Compound, Symmetry, System, Functional, Remark, Maximum zone-center phonon frequency (no LO-TO splitting) [cm-1]
CdInAsS, R3m, -, DFT (r2SCAN), without LO-TO splitting, 273
KRbCdZn2Se4, "Cm, #8", -, SevenNet-l3i5+D3(BJ) (machine-learned potential), without LO-TO splitting, 222
SrPt2In2, "I4/mmm, #139", -, PET-OMat-S (machine-learned potential), without LO-TO splitting, 154
Cd6Se4TeS, Cm, -, PET-OMat-S (machine-learned potential), without LO-TO splitting, 244
Ag2Zn, "I4/mmm, #139", (100) plane strained biaxially by -1.2%, DFT (r2SCAN), without LO-TO splitting, 170
SrCaLa4In2N2, "I4/mmm, #139", uniaxial strain ∥ [110]: +3.6%, DFT (r2SCAN), without LO-TO splitting, 388
AgNCO, "Cmcm, #63", (010) plane strained biaxially by +0.8%, HSE06+D3, doubtful: it relaxed to a cell whose proportions differ from the given one's by over 8%; without LO-TO splitting, 2286
barium fluorosilicate (BaSiF6), "R-3m, #166", "uniaxial [0001] strain of +3%, laterally clamped", HISS, without LO-TO splitting, 728